First-principles data

Task: estimate the revPBE+D3 result for Sr2ZnSn2OS6 (P-42_1m).
Answer: lattice constant a 9.613 Å and lattice constant c 6.301 Å
Experimentally, it has a = 9.664, c = 6.33 Å (tetragonal).

Task: estimate the B3LYP result for benitoite-type BaTiSi3O9.
Answer: calculated least direct gap 5.18 eV